First-principles data

We ran r2SCAN+rVV10 on iron(III) sulfide (Fe2S3) in Cmc21 and found that its density is 3.34 g cm⁻³ and its atomisation energy per atom is 4.26 eV atom⁻¹. Experiment gives Fe2S3 (phase not stated) a density of 4.3 g/cm³ (given as specific gravity).